Simulation summary

Q: What does r2SCAN+rVV10 give for GaSiO$_{3}$ in C2/c?
A: The electron density-of-states effective mass is 3.08 mₑ, the valence-band DOS effective mass is 5.41 mₑ, the minimum energy separation to the next conduction band for states near the CBM is 0.63 eV, the effective electron mass m$_{n}$* in the direction of lowest mass is 1.39 mₑ, the heaviest principal electron mass is 4.91 mₑ and the absolute CBM offset between spin channels is 0.00 eV.

Task: estimate the r2SCAN+rVV10 result for LiAsF6 in R-3.
Answer: electron density-of-states effective mass 1.17 mₑ, valence-band DOS effective mass 38.76 mₑ, effective electron mass m$_{n}$* in the direction of lowest mass 1.10 mₑ, heaviest principal electron mass 1.27 mₑ, absolute CBM offset between spin channels 0.00 eV and minimum splitting between the top two valence bands near the VBM 0.00 eV